## *SiCl$_{3}$I → *SiCl$_{3}$ + *I on NbSi$_{2}$(10-12) (Si-terminated)
optB88-vdW//rev-vdW-DF2 results
remark: the same calculation in rev-vdW-DF2 missed its lab check
transition-state energy relative to the adsorbed reactant: 0.23 eV
E$_{TS}$ relative to the gas-phase reactant: -0.40 eV

## CHCHC* dissociation into CHC* and CH* on Ru(0001)
rev-vdW-DF2 results
remark: this method missed its lab check
transition-state energy relative to the adsorbed reactant: 0.89 eV

## C$_{2}$H$_{6}$(a) → 2 CH$_{3}$(a) over Mo(111)
RPBE//rev-vdW-DF2 results
remark: the reactant is unbound in this method, so this means little
transition-state energy relative to the adsorbed reactant: 2.10 eV

## decomposition of adsorbed SiCl2CH3 to adsorbed SiClCH3 and adsorbed Cl on the silicon-terminated (10-11) face of hexagonal MoSi2
optB88-vdW//rev-vdW-DF2 results
remark: the same calculation in rev-vdW-DF2 missed its lab check
transition-state energy relative to the adsorbed reactant: 0.24 eV

## CH$_{3}$NC(CH$_{3}$)(O)NCH$_{3}$* → Me-amd* + O* on the Rh(111) surface, Me-amd: N,N'-dimethylacetamidinate
optB88-vdW//rev-vdW-DF2 results
remark: the same calculation in rev-vdW-DF2 missed its lab check
transition-state energy relative to the adsorbed reactant: 0.48 eV

## elementary step CH$_{3}$CH$_{2}$CHCH$_{2}$* + * → CH$_{3}$CHCHCH$_{2}$* + H* on Ir(111)
r2SCAN+rVV10//rev-vdW-DF2 results
remark: the same calculation in rev-vdW-DF2 missed its lab check
transition-state energy relative to the adsorbed reactant: 0.35 eV
E$_{TS}$ relative to the gas-phase reactant: -1.32 eV

## reaction BC* → B* + C* on Al/Rh-terminated RhAl(110)
optB88-vdW//rev-vdW-DF2 results
remark: the same calculation in rev-vdW-DF2 missed its lab check
transition-state energy relative to the adsorbed reactant: 1.52 eV

## the reaction CoHCl* → CoCl* + H* on Co(0001)
rev-vdW-DF2 results
remark: this method missed its lab check
transition-state energy relative to the adsorbed reactant: 0.20 eV